DFT results

crystal & space group & case & functional & remark & final-state energy E$_{FS}$ for H$_{2}$O dissociation onto adjacent sites, with this calculation's XC functional [eV] \\
\hline
GdMnO3 & Pnma & (100) surface & r2SCAN & on (100), O next to Gd and Mn, H to O & -1.54 \\
triclinic Y$_{4}$Zr$_{3}$O$_{12}$ & P$\bar{1}$, no. 2 & (111)-oriented surface & r2SCAN & on (111), O next to Y, H to O & -0.89 \\